Formula; Symmetry; System; Method; Result
MgRu4Si3; Im-3m; (321) surface; r²SCAN; surface formation energy 2.3 J m-2
LaSc2O4; #63; -; r²SCAN; "modulus of elasticity in shear 88 GPa; E 225 GPa"